{"formula": "TaAg₃Pt₅", "sg": "Imm2", "xc": "PBEsol", "formation energy from the elements [eV atom⁻¹]": -0.22}